Relaxed structures from a DFT study of C on P's site at the In core of the 30° Shockley partial in InP (F-43m)

They can include metastable forms and reference structures, such as a clean host or a free molecule. Learned potentials proposed many of the starting structures, and made any amorphous part.

The defect in the dipole's cell (CIn288P287, net moment 1 μB), relaxed in r2SCAN:
576
Lattice="22.3452 -20.4671 0.9988 21.172 20.4671 -0.9253 0 0 16.707" pbc="T T T"
P 13.006 9.79 -0.405
P 27.523 9.768 -0.251
In 15.436 10.631 -0.276
In 29.934 10.596 -0.31
P 15.467 13.195 -0.252
P 17.9 6.389 -0.226
P 25.177 6.378 -0.183
In 20.322 7.226 -0.191
In 27.601 7.214 -0.221
P 20.289 9.782 -0.207
In 22.706 10.625 -0.202
P 22.702 13.182 -0.165
In 17.893 14.042 -0.175
In 25.111 14.028 -0.198
In 25.226 3.824 -0.128
P 17.963 16.601 -0.082
P 25.131 16.585 -0.116
In 20.39 17.468 -0.059
In 15.86 0.44 0.036
In 22.946 0.417 0.03
P 13.523 -0.483 0.141
In 20.703 -2.984 0.174
In 27.999 -2.979 0.239
In 13.548 -3.041 0.296
P 30.527 -7.228 0.394
P 32.966 -3.738 0.374
In 11.176 -6.578 0.489
In 32.945 -6.324 0.486
P 11.226 -4.059 0.496
P 8.745 -7.317 0.628
In 6.35 -3.015 0.737
In 35.405 -2.937 0.84
P 6.393 -0.449 0.872
In 4.06 0.465 0.992
P 42.957 -0.44 1.098
In 40.566 0.432 1.161
P 4.406 3.001 1.245
P 35.629 -0.389 1.266
In 6.859 3.83 1.305
P 6.92 6.388 1.422
In 35.939 3.941 1.506
P 9.976 -0.641 1.631
P 35.905 6.473 1.621
In 9.358 7.204 1.618
P 11.893 2.92 1.719
In 11.795 10.67 1.665
P 33.522 3.22 1.76
In 14.304 3.825 1.846
P 14.246 6.384 1.764
P 16.655 9.788 1.824
P 31.146 9.765 1.756
In 26.325 10.617 1.847
In 28.823 3.853 1.908
P 21.534 6.378 1.905
P 28.831 6.402 1.858
In 16.673 7.229 1.852
In 23.95 7.221 1.896
P 23.911 9.778 1.884
In 19.079 10.631 1.88
P 19.094 13.191 1.917
P 26.309 13.176 1.875
In 21.511 14.041 1.934
P 19.186 2.976 1.956
P 26.432 2.973 1.965
In 21.6 3.823 1.971
In 31.298 7.193 1.971
P 21.567 16.6 2.026
In 23.98 17.464 1.999
P 24.183 -0.44 2.116
P 31.31 -0.431 2.055
In 12.245 0.408 2.144
In 19.349 0.426 2.137
In 26.58 0.425 2.082
In 21.936 -16.616 2.247
P 16.948 -0.428 2.187
In 33.528 0.743 2.167
P 19.528 -17.478 2.293
P 21.998 -14.059 2.336
In 24.415 -13.21 2.341
In 21.991 -6.393 2.342
P 21.93 -3.837 2.266
In 17.101 -2.984 2.302
In 24.343 -2.991 2.275
In 17.145 -13.189 2.417
P 17.191 -10.637 2.43
P 24.443 -10.65 2.373
In 19.597 -9.796 2.378
In 26.864 -9.805 2.419
P 19.58 -7.239 2.36
P 26.859 -7.243 2.388
P 14.709 -3.852 2.411
P 29.242 -3.827 2.363
In 31.665 -2.956 2.415
In 14.749 -6.412 2.452
In 29.28 -6.39 2.463
In 9.963 -3.108 2.478
P 31.726 -10.686 2.563
In 12.363 -9.828 2.587
P 12.356 -7.274 2.612
P 34.162 -7.219 2.601
In 7.54 -6.449 2.715
In 36.597 -6.398 2.824
P 7.561 -3.893 2.775
In 7.825 0.425 2.803
P 36.653 -3.833 2.911
In 39.104 -3.008 3.011
P 2.972 -0.441 3.1
P 39.356 -0.456 3.23
In 0.584 0.436 3.159
In 36.989 0.43 3.321
P 8.135 2.926 3.378
P 37.099 2.992 3.562
In 10.593 3.723 3.746
P 10.585 6.309 3.729
In 34.447 7.177 3.688
In 32.343 4.305 3.807
C 32.343 6.499 3.782
In 13.002 7.212 3.835
P 13.006 9.787 3.773
In 29.951 10.647 3.831
In 27.576 7.22 3.926
P 27.539 9.784 3.919
In 15.432 10.638 3.901
P 15.455 13.205 3.925
P 15.528 2.971 3.971
P 30.078 3.041 3.974
In 17.956 3.818 4.029
In 25.218 3.827 4.043
P 17.893 6.376 3.953
P 25.161 6.381 3.983
In 20.316 7.222 3.989
P 20.29 9.781 3.97
In 22.708 10.629 3.975
P 22.718 13.19 4.012
In 17.883 14.041 4.006
In 25.131 14.045 3.977
In 30.115 0.48 4.133
P 22.816 2.97 4.067
P 17.942 16.601 4.105
P 25.192 16.609 4.059
In 20.366 17.463 4.122
P 20.583 -0.441 4.21
P 27.752 -0.432 4.207
In 15.662 0.425 4.238
In 22.976 0.419 4.193
P 23.128 -17.474 4.334
In 25.55 -16.614 4.34
In 20.715 -2.995 4.349
In 18.324 -16.613 4.391
P 25.623 -14.056 4.434
In 20.784 -13.205 4.429
P 23.21 -7.239 4.437
P 18.314 -3.851 4.382
P 25.574 -3.837 4.382
In 27.993 -2.979 4.425
P 13.222 -0.437 4.37
P 18.376 -14.056 4.472
In 28.049 -13.212 4.502
P 20.809 -10.645 4.463
P 28.088 -10.648 4.519
In 15.955 -9.84 4.527
In 23.223 -9.798 4.458
P 15.962 -7.276 4.52
In 18.361 -6.41 4.451
In 25.629 -6.395 4.465
In 13.476 -2.99 4.477
P 13.567 -10.723 4.625
In 30.515 -9.8 4.631
P 30.529 -7.225 4.571
P 32.982 -3.744 4.555
In 11.115 -6.364 4.672
In 32.95 -6.331 4.665
P 11.058 -3.769 4.689
P 8.736 -7.264 4.796
In 6.438 -3.008 4.907
In 35.436 -2.973 5.002
P 6.738 -0.445 4.997
In 4.293 0.424 5.136
P 42.874 -0.444 5.286
In 33.535 0.735 5.295
P 35.765 -0.439 5.408
In 40.488 0.436 5.361
P 4.444 2.98 5.411
In 6.883 3.814 5.463
P 6.931 6.377 5.585
In 31.31 7.196 5.613
In 35.947 3.931 5.671
P 35.91 6.467 5.693
P 33.528 3.198 5.803
In 9.363 7.204 5.787
In 11.795 10.67 5.842
P 11.842 2.886 5.927
P 14.232 6.361 5.947
P 31.148 9.764 5.88
In 14.275 3.795 6.035
In 28.808 3.869 6.025
P 28.845 6.415 5.977
In 16.662 7.217 6.028
P 16.651 9.78 5.996
In 26.323 10.612 6.009
P 19.193 2.976 6.13
P 26.422 2.977 6.135
In 21.606 3.822 6.148
P 21.535 6.377 6.082
In 23.95 7.218 6.071
P 23.91 9.775 6.06
In 19.076 10.625 6.055
P 19.096 13.186 6.089
P 26.303 13.169 6.058
In 21.513 14.041 6.105
P 31.437 -0.386 6.196
P 21.573 16.601 6.19
In 23.986 17.473 6.156
P 16.97 -0.438 6.283
P 24.153 -0.444 6.306
In 19.365 0.425 6.271
In 26.54 0.428 6.281
In 21.92 -16.613 6.427
P 19.509 -17.476 6.471
P 21.991 -14.056 6.511
In 24.406 -13.2 6.52
P 24.442 -10.642 6.549
P 19.577 -7.24 6.543
In 21.988 -6.396 6.522
P 14.71 -3.861 6.535
P 21.926 -3.84 6.451
P 29.259 -3.812 6.538
In 17.101 -2.991 6.456
In 24.338 -2.994 6.455
In 17.148 -13.188 6.553
P 17.19 -10.636 6.61
In 19.597 -9.796 6.555
In 26.865 -9.798 6.598
P 26.865 -7.236 6.564
In 14.755 -6.419 6.603
In 29.288 -6.379 6.64
In 31.682 -2.922 6.584
In 12.104 0.4 6.566
P 31.728 -10.687 6.737
In 12.364 -9.83 6.685
P 12.359 -7.279 6.698
P 34.161 -7.221 6.781
In 7.534 -6.463 6.906
In 9.928 -3.107 6.918
In 36.592 -6.392 7.009
P 7.53 -3.913 6.999
P 36.638 -3.827 7.111
In 39.083 -2.991 7.197
P 3 -0.43 7.188
In 7.681 0.442 7.232
In 0.604 0.436 7.274
P 39.27 -0.434 7.434
In 36.879 0.473 7.57
P 8.09 2.963 7.581
P 9.933 -0.632 7.744
P 37.082 3.018 7.749
In 34.749 7.268 7.833
In 10.561 3.743 7.943
P 10.575 6.323 7.909
P 32.334 6.474 7.879
In 32.358 3.933 7.956
In 12.998 7.216 8.013
P 13.006 9.79 7.95
In 29.937 10.591 7.975
P 15.558 2.975 8.145
P 29.996 3.014 8.125
P 17.9 6.389 8.128
In 27.601 7.213 8.065
P 20.289 9.782 8.147
P 27.526 9.768 8.091
In 15.435 10.636 8.076
P 15.463 13.201 8.098
In 30.162 0.478 8.244
P 22.818 2.97 8.248
In 17.972 3.837 8.201
In 25.224 3.825 8.223
P 25.178 6.378 8.152
In 20.322 7.226 8.165
In 22.706 10.625 8.151
P 22.702 13.182 8.19
In 17.891 14.044 8.178
In 25.111 14.028 8.154
P 25.131 16.586 8.239
P 17.96 16.604 8.268
In 20.386 17.47 8.293
P 20.54 -0.432 8.396
P 27.781 -0.435 8.353
In 15.861 0.44 8.39
In 22.944 0.417 8.382
P 23.135 -17.475 8.499
In 25.558 -16.617 8.498
In 20.702 -2.985 8.526
P 13.523 -0.483 8.495
In 18.317 -16.609 8.573
P 18.359 -14.052 8.633
P 25.626 -14.059 8.599
In 20.773 -13.207 8.602
P 20.809 -10.648 8.638
In 23.223 -9.801 8.636
P 23.211 -7.243 8.613
In 18.359 -6.392 8.629
In 25.629 -6.397 8.64
P 18.295 -3.833 8.561
P 25.575 -3.84 8.556
In 13.548 -3.041 8.647
In 27.992 -2.979 8.597
In 28.055 -13.225 8.668
P 28.088 -10.659 8.692
In 15.971 -9.799 8.703
P 15.953 -7.24 8.7
P 30.526 -7.23 8.748
P 32.974 -3.744 8.731
P 13.567 -10.635 8.79
In 30.514 -9.806 8.806
In 11.176 -6.577 8.836
In 32.946 -6.327 8.841
P 11.227 -4.059 8.849
P 8.746 -7.321 8.963
In 6.35 -3.015 9.093
In 35.414 -2.925 9.198
P 6.392 -0.449 9.228
In 4.059 0.465 9.347
P 42.939 -0.436 9.443
In 40.541 0.431 9.502
P 35.607 -0.39 9.613
P 4.405 3 9.599
In 6.858 3.83 9.66
P 6.918 6.387 9.776
In 35.918 3.899 9.869
P 35.96 6.444 9.912
P 9.976 -0.642 9.988
P 33.515 3.13 10.039
In 9.357 7.203 9.972
In 31.162 7.276 10.015
In 11.793 10.671 10.02
P 11.893 2.92 10.073
P 14.248 6.384 10.12
P 31.138 9.822 10.076
In 14.304 3.826 10.2
In 28.831 3.83 10.246
P 28.774 6.386 10.177
In 16.674 7.231 10.207
In 23.962 7.219 10.242
P 16.655 9.791 10.176
P 23.915 9.776 10.235
In 19.079 10.633 10.234
In 26.328 10.615 10.187
P 26.312 13.173 10.226
P 31.263 -0.454 10.348
P 19.19 2.978 10.31
P 26.433 2.97 10.316
In 21.605 3.823 10.327
P 21.543 6.378 10.257
P 19.092 13.193 10.27
In 21.51 14.043 10.287
In 26.575 0.419 10.437
P 21.564 16.602 10.378
In 23.978 17.465 10.352
P 16.951 -0.426 10.541
P 24.178 -0.442 10.47
In 12.245 0.407 10.498
In 19.353 0.428 10.492
P 19.517 -17.479 10.641
In 21.927 -16.618 10.598
P 21.928 -3.838 10.619
In 24.34 -2.993 10.627
P 21.989 -14.06 10.682
In 17.19 -13.191 10.747
In 24.408 -13.214 10.692
P 24.438 -10.654 10.725
In 19.603 -9.794 10.729
P 26.852 -7.251 10.74
P 19.581 -7.238 10.713
In 21.992 -6.394 10.694
P 29.229 -3.842 10.715
In 17.103 -2.981 10.654
In 33.504 0.668 10.682
P 17.196 -10.637 10.778
In 26.859 -9.811 10.772
In 14.751 -6.407 10.801
In 29.273 -6.4 10.817
P 14.71 -3.848 10.763
In 9.964 -3.11 10.832
In 31.646 -2.954 10.754
P 31.725 -10.687 10.917
In 12.38 -9.826 10.913
P 12.358 -7.273 10.962
P 34.161 -7.219 10.956
In 7.546 -6.462 11.06
P 7.564 -3.903 11.127
In 36.596 -6.398 11.178
In 7.824 0.424 11.159
P 36.656 -3.837 11.267
In 39.104 -3.006 11.365
P 2.964 -0.441 11.451
In 0.574 0.436 11.506
P 39.362 -0.457 11.581
In 36.975 0.385 11.684
P 8.134 2.926 11.732
P 37.093 2.964 11.917
In 34.765 7.27 12.021
In 10.592 3.723 12.1
P 10.584 6.308 12.083
P 32.336 6.52 12.147
P 13.006 9.788 12.128
In 32.38 3.995 12.164
In 13.002 7.213 12.189
In 29.939 10.639 12.184
P 15.53 2.971 12.325
P 30.039 2.969 12.325
P 17.899 6.378 12.306
P 25.167 6.378 12.337
In 20.324 7.222 12.342
In 27.577 7.23 12.274
P 20.293 9.781 12.322
P 27.533 9.786 12.273
In 15.432 10.638 12.255
In 22.712 10.628 12.328
P 15.454 13.203 12.28
In 25.133 14.043 12.33
P 22.825 2.971 12.424
In 17.958 3.82 12.382
In 25.229 3.822 12.4
P 22.72 13.19 12.364
In 17.882 14.042 12.361
P 25.192 16.607 12.411
In 30.123 0.395 12.479
P 17.941 16.601 12.461
In 20.364 17.464 12.476
P 27.737 -0.453 12.562
P 20.59 -0.436 12.567
In 15.663 0.425 12.591
In 22.986 0.42 12.554
P 23.123 -17.474 12.685
In 18.312 -16.622 12.743
In 25.545 -16.615 12.693
P 18.32 -3.84 12.736
P 25.563 -3.848 12.735
In 20.721 -2.988 12.703
P 13.224 -0.437 12.723
P 18.38 -14.061 12.825
P 25.617 -14.057 12.787
In 20.788 -13.209 12.782
P 20.807 -10.649 12.816
In 23.221 -9.802 12.811
P 23.205 -7.244 12.791
In 18.376 -6.395 12.804
In 25.624 -6.404 12.818
In 13.476 -2.99 12.83
In 27.98 -2.995 12.777
In 28.045 -13.213 12.855
P 28.086 -10.65 12.872
In 15.998 -9.801 12.881
P 15.974 -7.248 12.873
P 30.53 -7.226 12.924
P 32.986 -3.73 12.9
P 13.6 -10.654 12.976
In 30.514 -9.8 12.985
In 11.118 -6.368 13.025
In 32.949 -6.316 13.015
P 11.059 -3.773 13.043
P 8.739 -7.272 13.149
In 6.44 -3.016 13.259
P 6.735 -0.45 13.35
In 35.453 -2.969 13.367
In 4.29 0.422 13.486
In 33.59 0.661 13.491
P 42.876 -0.443 13.64
In 40.489 0.434 13.716
P 35.836 -0.467 13.82
P 4.443 2.978 13.763
In 6.881 3.814 13.816
P 6.929 6.377 13.938
In 35.95 3.908 14.023
P 35.969 6.451 14.099
In 9.361 7.204 14.14
P 33.566 3.107 14.225
In 11.793 10.674 14.195
P 11.842 2.885 14.28
P 14.233 6.361 14.299
In 31.16 7.284 14.296
P 16.652 9.779 14.35
P 31.135 9.828 14.272
In 14.275 3.795 14.388
In 28.829 3.832 14.399
P 21.544 6.378 14.437
P 28.771 6.387 14.364
In 16.663 7.217 14.38
In 23.963 7.217 14.431
P 23.912 9.774 14.414
In 19.077 10.625 14.408
In 26.324 10.611 14.374
P 19.096 13.186 14.442
P 26.304 13.167 14.412
P 19.196 2.978 14.483
P 26.431 2.97 14.496
In 21.609 3.823 14.502
In 21.514 14.041 14.457
P 21.573 16.601 14.542
In 23.986 17.473 14.509
P 16.972 -0.436 14.637
P 31.477 -0.379 14.558
In 19.367 0.427 14.626
In 26.56 0.419 14.645
P 24.166 -0.443 14.668
P 19.506 -17.476 14.824
In 21.917 -16.613 14.78
P 21.928 -3.838 14.806
In 17.102 -2.989 14.811
In 24.34 -2.994 14.81
P 21.986 -14.056 14.871
In 17.198 -13.187 14.93
In 24.403 -13.202 14.875
P 24.441 -10.643 14.903
In 19.605 -9.792 14.912
P 19.581 -7.236 14.898
P 26.863 -7.239 14.918
In 21.991 -6.394 14.877
P 14.71 -3.858 14.89
P 29.257 -3.818 14.887
In 31.675 -2.907 14.924
In 12.104 0.399 14.919
P 17.199 -10.633 14.968
In 26.863 -9.8 14.952
In 14.757 -6.415 14.961
In 29.286 -6.382 14.991
P 31.727 -10.686 15.091
In 12.379 -9.831 15.064
P 12.361 -7.28 15.054
P 34.159 -7.216 15.133
In 7.539 -6.475 15.266
In 9.928 -3.11 15.271
In 36.594 -6.401 15.368
P 7.532 -3.921 15.353
P 36.644 -3.84 15.474
P 3.001 -0.43 15.541
In 39.086 -2.991 15.555
In 0.606 0.436 15.627
In 7.68 0.441 15.582
P 39.307 -0.438 15.809
In 36.925 0.476 15.929
P 8.089 2.962 15.933
P 9.932 -0.633 16.095
P 37.096 3.022 16.11
In 34.753 7.27 16.212
In 10.56 3.743 16.296
In 32.379 3.928 16.319
P 10.575 6.323 16.261
P 32.344 6.471 16.394
In 12.998 7.216 16.365
P 15.557 2.975 16.498
P 30.015 3.012 16.507
In 30.206 0.476 16.597
P 22.819 2.97 16.602
In 17.971 3.837 16.553
P 27.816 -0.432 16.724
P 20.541 -0.431 16.751
P 23.135 -17.475 16.851
In 18.328 -16.606 16.931
In 25.559 -16.617 16.851
P 18.296 -3.833 16.915
P 25.581 -3.837 16.911
P 25.627 -14.059 16.953
P 18.366 -14.05 17.023
In 20.778 -13.204 16.97
In 28.056 -13.224 17.022
P 28.089 -10.657 17.046
P 20.812 -10.646 16.996
In 23.225 -9.799 16.991
P 23.214 -7.24 16.969
In 18.36 -6.391 16.984
In 25.632 -6.394 16.994
In 15.972 -9.798 17.061
P 15.954 -7.239 17.056
P 13.568 -10.633 17.164
In 30.515 -9.804 17.16
